First-principles data

We ran PBEsol on perovskite-structured GdScO3 (film orientation: (111), biaxial strain: +2%, SG: P21/c, axes: pseudocubic, a ≤ b ≤ c) (remark: not checked against measurements) and found that its unit cell parameter a is 3.933 Å, its unit-cell dimension b is 3.933 Å, its lattice parameter c is 4.017 Å, its volume per formula unit is 62.03 Å³, its mean octahedron–anion–octahedron bond angle is 140.9 deg and its largest deviation of α, β or γ from 90° is 2.5 deg.

When Sr:ZrO2 in the antipolar Pbca phase, 6.25 cation% Sr, with compensating V_O on 3.12% of O sites (polar-phase (001) in-plane lattice, ε∥ = 0%, this phase in its lowest-energy epitaxial orientation, single quasirandom Zr30Sr2O62 supercell) is calculated with r2SCAN (remark: not checked against measurements), the shortest lattice parameter of the pseudocubic cell is 5.079 Å, the length of the middle pseudocubic axis is 5.162 Å and the longest pseudocubic axis is 5.310 Å.

When a Hf atom (bonded to 5 O at 1.99 to 2.15 Å; 2.0 Å from the defect's centre; 0.6 Å into the amorphous HfO2 from the interface) at an O vacancy (charge 0; 2.0 Å into the amorphous HfO2 from the interface) in a stack of a-HfO2/a-InGa3Zn2O8 stack is calculated with r2SCAN ΔSCF on HSE06 geometries (remark: atoms' shifts narrowly missed their lab check; one small model of the interface; this charge may be bound only by the small cell; the frozen core made Hf's shifts 21% too large in test molecules), the EB − ⟨EB⟩ for Hf 4f (average taken inside the amorphous HfO2 without the defect) is -0.94 eV.

We ran HSE06 on an O vacancy near the interface of SiO2 on Si0.5Ge0.5(001) strained to Si (0.1 Å into the amorphous SiO2 from interface 1, total charge +1, reaction: among the atoms of Si-H-Si, a step that breaks Si-H and forms Si-Si and O-H) (remark: one path at one site in one model; a more direct path may be much lower; more than one step, with one saddle converged; not checked against measurements) and found that its forward energy barrier is 1.86 eV and its activation energy of the reverse reaction is 1.12 eV.

We ran PBEsol + Landauer transport on Mn substituting for Ru at the Σ7 (321)[-111] symmetric tilt grain boundary in CsCl-type RuAl (1.0 solute atoms per nm²) (remark: the same calculation in r2SCAN missed its lab check on pure metals' clean boundaries; what a magnetic solute adds depends strongly on the functional; may not be converged) and found that its excess specific resistance relative to the clean boundary is -0.010 fΩ m², its ASR (area-specific resistance) is 1.06 fΩ m², its mean electron reflectivity is 59.2 % and its Landauer conductance per unit area is 0.5583 ×10¹⁵ S/m².

When SiHCl3 adsorbate on Co/Si-terminated CoSi(100) with a preadsorbed Me-amd density of 3.2 nm⁻² (1.56 nm² cell, Me-amd: N,N'-dimethylacetamidinate) is calculated with rev-vdW-DF2 (remark: this method missed its lab check on clean surfaces; a pose with a barely broken bond is lower; an adsorbed state may be short-lived; it may split as it lands; the layer has a lower arrangement that the search missed; the clean surface's cell may differ in width; it binds differently on the clean surface), the adsorption energy relative to that on the clean surface (positive = destabilized) is 0.64 eV.

We ran PBEsol ΔSCF on r2SCAN+rVV10 geometries on a surface O atom (bonded to Zn, and to Si of the adsorbate; 0.1 Å above the adsorbate-free surface's top heavy atom) beside the adsorbed product of the step O-H* + SiH3(NiPr2) → O-SiH3* + HNiPr2 on hydroxylated wz-ZnO(0001) (5.6 μ-OH nm⁻²) (coverage = 0.92/nm2) (remark: its lab check passed, but had no case like this; the slab has an unscreened polarization field; the slab's own field lowers the top's lines by roughly 0.2 eV against the substrate's; the product may have lower forms) and found that its binding energy Eb of the oxygen 1s level with respect to the vacuum level of the surface without adsorbates (calibrated to one measured line) is 534.07 eV and its XPS chemical shift of O 1s from the substrate component is 0.55 eV.

When tetrakis(dimethylamido)zirconium on clean Ti(0001) (non-dissociative adsorption, θ = 0.84 nm⁻²) is calculated with r2SCAN+rVV10 (remark: this method missed its lab check; may include a change of the slab's magnetic state; the slab's magnetism is unchecked; the slab's magnetism is probably much exaggerated; at best metastable, as a reacted form is lower in r2SCAN+rVV10), the adsorption energy (negative if bound) is -3.41 eV.

We ran r2SCAN-D4//ωB97X-D3(BJ) on the reactant complex of the gas-phase oxidative addition Ir(acac)(cod) + N2H4 → Ir(acac)(NH2)2(cod) (singlet; acac: acetylacetonate, cod: 1,5-cyclooctadiene) (remark: not checked against measurements) and found that its H(298 K) − ΣH(free reactants, 298 K) is -19.9 kJ mol⁻¹.

When indium adatom on free-standing single-layer 1T-SnSe2 is calculated with HSE06 (remark: a carrier spreads over the cell; such sites, shapes and spins missed their lab check), the spin magnetic moment per supercell, charge state 0 is 1 μB, the shortest In–Se interatomic distance at charge 0 is 3.04 Å, the height of the In atom above the outermost atomic plane (q = 0) is 2.11 Å and the atomic charge of In by Bader partitioning, total charge 0 is 0.66 e.

When the reaction HCOOH* → HCOO* + H* on Ru(10-15) precovered with 8.9 CO per nm² (1.35 nm² cell) is calculated with harmonic transition-state theory on optB88-vdW//rev-vdW-DF2 (remark: the same calculation in rev-vdW-DF2 missed its lab check on clean surfaces' barriers; the layer rearranges into a higher form than its reference, and a lower one may exist; the search may have missed a lower arrangement of the layer), the log10 of the forward rate constant in s⁻¹ at 200 °C is 9.2, the log10 of the forward rate constant in s⁻¹ at 300 °C is 9.8 and the log10 of the forward rate constant in s⁻¹ at 400 °C is 10.2.

When an ordered monolayer of the silanetriol C8H20O3Si (O-H* + R-Si(OH)3 → O-Si(OH)2R* + H2O, R = octyl) on hydroxylated alpha-Al2O3(1-102), 4.1 terminal OH nm⁻² and 4.1 bridging OH nm⁻² (molecular coverage 4.11 nm⁻², 1 per periodic cell) is calculated with rev-vdW-DF2 (remark: the silanes aren't cross-linked; protons moved, so the layer isn't quite the equation's product), the number of gauche torsions along the tails, Ng is 0 per cell, the mean number of surface anchoring bonds is 2 per molecule, the adsorbate–substrate bond distance r(Si–O) is 1.63 Å and the adsorbate–substrate bond distance r(O–Al) is 1.79 Å.

When an O atom (bonded to 1 In and 2 Ga at 1.82 to 2.19 Å) in amorphous indium gallium oxide with an atomic In:Ga ratio of 1:2 (defect-free, melt-quenched sample 7) is calculated with r2SCAN with semicore states (remark: such values missed their lab check; a learned potential made the glass), the ¹⁷O NMR quadrupolar coupling parameter C_Q is 5.01 MHz.

We ran HSE06 on As on Ge's site next to N on O's site in rutile GeO2 (P42/mnm) (charge +1, spin 1/2, about Cs symmetry, nucleus: Ge with 5 O at 1.85 to 1.94 Å and 1 N at 1.93 Å, 1.93 Å from the atom with the most spin) (remark: the isotropic part lacks core polarization) and found that its smallest-magnitude principal value of the ⁷³Ge hyperfine tensor is 16.4 MHz, its ⁷³Ge hyperfine principal value A2 (ordered by magnitude) is 16.7 MHz and its germanium-73 hyperfine interaction along the principal axis of strongest coupling is 18.0 MHz.

When an ordered monolayer of the phosphonic acid C10H6F17O3P (R-PO(OH)2 → RPO3* + H2, R = 1H,1H,2H,2H-perfluorodecyl) on clean aluminum (111) surface (molecular coverage 3.63 nm⁻², 1 per periodic cell) is calculated with rev-vdW-DF2 (remark: this kind of calculation missed its lab check), the film thickness from the topmost atom of the uncoated substrate to the topmost atom of the monolayer, ignoring hydrogen is 15.1 Å.

We ran rev-vdW-DF2//r2SCAN+rVV10 on the etch reaction PdCl2(s) + CH3OH(g) → PdCl(OCH3)(g) + HCl(g) of PdCl2 bulk (Pnnm) (remark: only r2SCAN+rVV10 has a lab check's verdict) and found that its ΔE_rxn per atom removed (overall reaction) is 3.13 eV.

We ran RPBE//r2SCAN+rVV10 on the reaction O-Sn(NMe2)3* + H2O → O-Sn(NMe2)2(OH)* + HNMe2 (co-reactant's ligand exchange; following O-H* + Sn(NMe2)4 → O-Sn(NMe2)3* + HNMe2; the grafted Sn is bonded to two O of the surface) on hydroxylated monoclinic HfO2(-111), with 2.3 terminal OH and 2.3 bridging OH per nm² (1.31 nm² cell) (remark: not checked against measurements) and found that its energy of adsorption before reaction, with negative values for bound states is -0.62 eV, its energy of reaction between isolated reactants and isolated products is -1.06 eV, its energy change from separated reactants to products still adsorbed on the surface is -0.89 eV and its E_des (product) is -0.17 eV.

When the dissociation of adsorbed N2H4 into adsorbed NH2NH and H on C6H6-precovered Mo(110) (1.7 C6H6 per nm²) (1.75 nm² surface supercell) is calculated with harmonic transition-state theory on RPBE//rev-vdW-DF2, the log10 of the forward rate constant in s⁻¹ at 200 °C is 7.9, the log10 of the forward rate constant in s⁻¹ at 300 °C is 8.7, the log10 of the forward rate constant in s⁻¹ at 400 °C is 9.3 and the base-10 logarithm of the per-site reverse rate constant in s⁻¹ at 300 °C and unit coverages is -1.6.

We ran RPBE//r2SCAN+rVV10 on the etch step *WOCl2 + *Cl → WOCl3(g) (the W is an adatom, and takes Cl from the terrace) on W(110) with 5.3 Cl per nm² on its terrace (1.13 nm² cell) (remark: not checked against measurements; a higher saddle may lie on the way; the open-shell product is less sure; the saddle may be that of another motion) and found that its overall activation energy with desorption included, taken as the largest climb from any state to a later one is 2.59 eV.

When a Ga atom (neighbours O at 1.83 and 1.86 Å; H at 1.73 Å; nearest metal Zn at 3.00 Å; 1.73 Å from the defect) with the most spin in its sphere at an O vacancy holding one H (charge 0; as H on metal; the missing O was bonded to 1 Ga and 2 Zn; nearest metals Zn at 1.6 Å, Zn at 1.8 Å, Ga at 2.2 Å, Zn at 3.3 Å and Ga at 3.3 Å) in a-InGaZnO4 (low density, 5.53 g/cc) is calculated with LAK on r2SCAN geometries (remark: a learned potential made the glass; this form is never the stable one in HSE06), the s-like net spin within the atom's PAW radius is 0.172 electrons, the p spin population ρp inside the atom's PAW sphere is 0.129 electrons and the d-projected spin population within the atomic PAW sphere is -0.001 electrons.

We ran binary-encounter-Bethe (BEB) theory on G0W0 levels//ωB97X-D3(BJ) on gaseous Mn(allyl)2 (name: bis(allyl)manganese) (remark: not checked against measurements; a ground state's spin is unsure) and found that its maximum total electron-impact ionization cross section is 21.4 Å² and its position of the maximum in the electron ionisation cross-section is 74 eV.

We ran r2SCAN+rVV10 on r2SCAN geometries on an extra Y atom in porous organosilicate glass (SiCOH) with two methyl groups to three Si (EF − E_VBM = Eg/2) (remark: not checked against measurements; the glass is a bond-switching model; a higher charge may be more stable) and found that its most stable charge state is 1 e.

We ran r2SCAN-D4//ωB97X-D3(BJ) on the post-reaction complex of the ligand exchange RuOF4 + Zn(C2H5)2 → RuO(C2H5)F3 + Zn(C2H5)F in the gas phase (singlet spin state) (remark: not checked against measurements) and found that its H(298 K) − ΣH(free reactants, 298 K) is -257.9 kJ mol⁻¹.

We ran RPBE ΔSCF on r2SCAN+rVV10 geometries on a surface Co atom (bonded to 7 Si, and to Si of the adsorbate; 0.6 Å below the adsorbate-free surface's top heavy atom) beside reacted SiI4 (split into I2Si (on Co and Si) and 2 × I (on Co and Si)) on clean CoSi2(111) surface with Si–Co–Si trilayer termination (coverage = 0.91/nm2) (remark: its lab check passed, but had no case like this; its calibration, in a metal, may not carry over; other products may be lower) and found that its Co 2p3/2 binding energy (referenced to the Fermi level, calibrated to one measured line) is 778.70 eV.

We ran PBEsol on iridium cluster (n = 6) on a bare monoclinic-phase ZrO2(-111) substrate (putative global minimum, unreacted with the surface) (remark: the same calculation in r2SCAN+rVV10 missed its lab check) and found that its energy per atom relative to the bulk metal is 2.47 eV and its energy released per atom on forming the adsorbed cluster from free gas-phase atoms (positive if exothermic) is 5.90 eV.

We ran r2SCAN+rVV10//rev-vdW-DF2 on the elementary step CH3CH2CH2* + * → CH3CHCH2* + H* on Ir(100) (remark: not checked against measurements) and found that its ΔEr (each adsorbed species calculated separately) is -0.77 eV.

We ran HSE06 on r2SCAN geometries on a Zn atom (bonded to 4 O; 3.78 Å from the defect) at an O vacancy (charge 0; the missing O was bonded to 1 Ga and 3 Zn; nearest metals Zn at 1.4 Å, Zn at 1.8 Å, Zn at 1.8 Å, Ga at 3.2 Å and Zn at 3.2 Å) in amorphous Ga-Zn oxide (Ga:Zn = 1:2) (remark: such values missed their lab check; a learned potential made the glass; includes a lasting rearrangement of the glass) and found that its ⁶⁷Zn quadrupole coupling C_Q (eQV_zz/h) is 10.1 MHz.

When Ga on As's site next to S on As's site in zinc-blende GaAs (F-43m) (charge 0, spin 1/2, about C1 symmetry, nucleus: Ga with 4 Ga at 2.37 to 2.52 Å, part of the defect and with the most spin) is calculated with DD-PBE0 on HSE06 geometries (remark: sensitive to the k-mesh), the spin density integrated over the atom's Voronoi cell is 0.213 electrons.

When GaSb (gallium antimonide) (F-43m) (uniaxial strain ⊥ (100), zero transverse strain) is calculated with r2SCAN, the volume strain εV in tension at ε = 36% is 36.0 %, the volume strain εV in tension at ε = 39% is 39.0 % and the volume strain εV in tension at ε = 42% is 42.0 %.

When an O atom (bonded to 4 In; 2.93 Å from the defect) at interstitial H (charge -1; as H on metal; nearest metals In at 1.8 Å, In at 1.9 Å, In at 3.0 Å, In at 3.1 Å and In at 3.1 Å) in amorphous indium gallium oxide with an atomic In:Ga ratio of 3:1 is calculated with r2SCAN (remark: such values missed their lab check; a learned potential made the glass; usually not the lowest form at this charge), the ¹⁷O NMR quadrupolar coupling parameter C_Q is -1.91 MHz and the electric field gradient asymmetry parameter is 0.66.

When a Be-for-Ga substitution in GaN (gallium nitride) (q = -1, C3v) is calculated with HSE06 at r2SCAN's lattice, the ⟨d(Be–N)⟩ over 4 N neighbors of the defect Be is 1.832 Å.

When gaseous GeMe3Et (name: ethyltrimethylgermane) is calculated with G0W0@ωB97X-D3(BJ)//ωB97X-D3(BJ), the EB of occupied level 7 (numbered from the HOMO, degenerate levels grouped) is 14.2 eV, the EB of occupied level 8 (numbered from the HOMO, degenerate levels grouped) is 14.6 eV, the EB of occupied level 9 (numbered from the HOMO, degenerate levels grouped) is 15.2 eV and the EB of occupied level 10 (numbered from the HOMO, degenerate levels grouped) is 16.1 eV.